DFT results

W((CH3)3CN)(ads) on W(110); rev-vdW-DF2 (remark: a bond is so stretched that an adsorbate may be little more than its pieces; a ligand is bound by another atom than usual); nearest-neighbour distance from adsorbate W to surface W 2.45 Å; d_min(N–W), adsorbate N to surface W 2.08 Å; longest C-C bond length in the adsorbate 1.54 Å; C–N bond length in the adsorbate 1.50 Å